Ga₈N₂As₃PSb₂ (C2) by HSE06 => formation energy referenced to the I4̄2m phases of Ga₄NAs₂Sb and Ga₄NP₂Sb 0.910 meV per atom
Ga₈N₂AsP₃Sb₂ (C2) by HSE06 => formation energy referenced to the I4̄2m phases of Ga₄NAs₂Sb and Ga₄NP₂Sb 1.046 meV per atom